Simulation summary

| compound | symmetry | system | theory | remark | result |
|---|---|---|---|---|---|
| Ir5Rh4Co | P4/mmm | - | r2SCAN meta-GGA | - | total magnetic moment per atom 0.24 Bohr magnetons per atom |
| Mg$_3$AuAg$_2$ | P$\bar{3}$m1 | neutral Ag vacancy (site 1 of 3), 36-atom cell | r2SCAN meta-GGA | doubtful | electronic DOS in a window of about ±0.4 eV centered on the Fermi energy 0.264 states/eV per atom |